{"compound": "gas-phase reaction AlH2(vinyl) → AlH2 + vinyl", "method": "ωB97M(2)//PBE0-D3(BJ)", "remark": "not checked against measurements", "DH_298 (bond dissociation enthalpy) [kJ/mol]": 388.4}
{"compound": "gas-phase reaction GaCl2(NEtMe) → GaCl2 + NEtMe", "method": "ωB97M(2)//PBE0-D3(BJ)", "remark": "not checked against measurements", "DH_298 (bond dissociation enthalpy) [kJ/mol]": 318.8}
{"compound": "gas-phase reaction SnH3(iPr) → SnH3 + iPr", "method": "r2SCAN-D4//PBE0-D3(BJ)", "DH_298 (bond dissociation enthalpy) [kJ/mol]": 223.9}
{"compound": "gas-phase reaction Zr(NCO)4 → Zr(NCO)3 + NCO", "method": "ωB97M(2)//PBE0-D3(BJ)", "remark": "not checked against measurements", "DH_298 (bond dissociation enthalpy) [kJ/mol]": 500.2}
{"compound": "the gas-phase reaction GeH2(NHMe2) → GeH2 + HNMe2", "method": "ωB97M(2)//PBE0-D3(BJ)", "remark": "not checked against measurements", "DH_298 (bond dissociation enthalpy) [kJ/mol]": 122.8}
{"compound": "the gas-phase reaction Ru(CO)4(PEt3) → Ru(CO)4 + PEt3", "method": "ωB97M-V//PBE0-D3(BJ)", "remark": "this method missed its lab check", "DH_298 (bond dissociation enthalpy) [kJ/mol]": 194.1, "G(products) − G(reactants) at 298 K and 1 bar [kJ/mol]": 137, "G(products) − G(reactants) at 500 K and 1 bar [kJ/mol]": 96, "G(products) − G(reactants) at 700 K and 1 bar [kJ/mol]": 56}
{"compound": "gas-phase reaction Y(NMe2)3 → Y(NMe2)2 + NMe2", "method": "ωB97M(2)//PBE0-D3(BJ)", "remark": "not checked against measurements", "DH_298 (bond dissociation enthalpy) [kJ/mol]": 338.2}
{"compound": "gas-phase reaction AuMe3(N2) → AuMe3 + N2", "method": "ωB97M-V//PBE0-D3(BJ)", "remark": "this method missed its lab check", "DH_298 (bond dissociation enthalpy) [kJ/mol]": 28.2, "G(products) − G(reactants) at 298 K and 1 bar [kJ/mol]": -15, "G(products) − G(reactants) at 500 K and 1 bar [kJ/mol]": -45, "G(products) − G(reactants) at 700 K and 1 bar [kJ/mol]": -74}
{"compound": "gas-phase reaction TiCl2(NMe2)2 → TiCl2(NMe2) + NMe2", "method": "r2SCAN-D4//PBE0-D3(BJ)", "remark": "not checked against measurements", "DH_298 (bond dissociation enthalpy) [kJ/mol]": 311.8}
{"compound": "the gas-phase reaction SeBr2 → SeBr + Br", "method": "CCSD(T)//PBE0-D3(BJ)", "DH_298 (bond dissociation enthalpy) [kJ/mol]": 190.0}
{"compound": "the gas-phase reaction Ba(thd)2 → Ba(thd) + thd", "system": "thd: 2,2,6,6-tetramethyl-3,5-heptanedionato", "method": "r2SCAN-D4//PBE0-D3(BJ)", "remark": "not checked against measurements", "DH_298 (bond dissociation enthalpy) [kJ/mol]": 466.3}
{"compound": "the gas-phase reaction Cu(hfac)(NCMe) → Cu(hfac) + MeCN", "system": "NCMe: acetonitrile, hfac: hexafluoroacetylacetonato", "method": "PBE0-D3(BJ)", "remark": "this method missed its lab check", "DH_298 (bond dissociation enthalpy) [kJ/mol]": 139.1, "ΔrS(298 K, 1 bar) [J/(mol K)]": 120}
{"compound": "the gas-phase reaction W(OiPr)6 → W(OiPr)5 + OiPr", "method": "r2SCAN-D4//PBE0-D3(BJ)", "remark": "not checked against measurements", "DH_298 (bond dissociation enthalpy) [kJ/mol]": 336.6}
{"compound": "gas-phase reaction Ru(CO)4(PH3) → Ru(CO)3(PH3) + CO", "method": "PBE0-D3(BJ)", "remark": "this method missed its lab check", "DH_298 (bond dissociation enthalpy) [kJ/mol]": 145.6, "ΔrS(298 K, 1 bar) [J/(mol K)]": 151}
{"compound": "gas-phase reaction Sn(dmp)2 → Sn(dmp) + dmp", "system": "dmp: 3-dimethylaminopropyl", "method": "PBE0-D3(BJ)", "remark": "not checked against measurements", "DH_298 (bond dissociation enthalpy) [kJ/mol]": 251.9, "ΔrS(298 K, 1 bar) [J/(mol K)]": 225}
{"compound": "the gas-phase reaction GaMe2(hfac) → GaMe2 + hfac", "system": "hfac: hexafluoroacetylacetonato", "method": "ωB97M-V//PBE0-D3(BJ)", "remark": "not checked against measurements", "DH_298 (bond dissociation enthalpy) [kJ/mol]": 473.7, "G(products) − G(reactants) at 298 K and 1 bar [kJ/mol]": 410, "G(products) − G(reactants) at 500 K and 1 bar [kJ/mol]": 366, "G(products) − G(reactants) at 700 K and 1 bar [kJ/mol]": 322}